Simulation summary

Calculations on Ag4BN2Cl in P4/mmm with PET-OMAD-S (machine-learned potential) yield a formation energy of 0.19 eV/atom.

With PBEsol, we obtain for ZrTiS2Se2 in Pm (remark: doubtful: it includes the strain energy of another functional's geometry) a formation energy of -1.33 eV/atom.